First-principles data

AgGeSbO5 in C2/c (at 600 K) was studied in DFT (r2SCAN), where its phonon thermal conductivity (κph) equals 1.6 W/(m·K), its lattice thermal conductivity κl in the absence of isotopic disorder equals 1.6 W/(m·K), its lattice thermal conductivity at a grain size of 100 nm equals 1.5 W/(m·K), its phonon thermal diffusivity Dph equals 0.54 mm²/s, its heat capacity at constant volume (Cv) equals 2.99 MJ/(m³ K) and its heat-capacity-weighted anharmonic linewidth-to-frequency ratio in percent equals 6.5. Within r2SCAN+U, NaMnO2 in Pmmn (at 300 K) is found to have a phononic part of the thermal conductivity for heat flow along the crystallographic a axis of 24 W/(m·K), a κ_lat (b axis) of 6.5 W/(m·K) and a c-axis lattice thermal conductivity of 6.2 W/(m·K). Within DFT (r2SCAN), ZnScGaO4 (zinc scandium gallium oxide) in Imma (at 600 K) is found to have a phononic part of the thermal conductivity for heat flow along the crystallographic a axis of 6.3 W/(m·K), a κ_lat (b axis) of 6.4 W/(m·K) and a c-axis lattice thermal conductivity of 6.1 W/(m·K). Within r2SCAN+rVV10, ScAsS3 in Pnma (at 300 K) is found to have a phonon thermal conductivity (κph) of 3.8 W/(m·K), a lattice thermal conductivity κl in the absence of isotopic disorder of 3.9 W/(m·K), a lattice thermal conductivity at a grain size of 100 nm of 2.9 W/(m·K), a phonon thermal diffusivity Dph of 2.3 mm²/s, a heat capacity at constant volume (Cv) of 1.68 MJ/(m³ K) and a heat-capacity-weighted anharmonic linewidth-to-frequency ratio in percent of 1.8.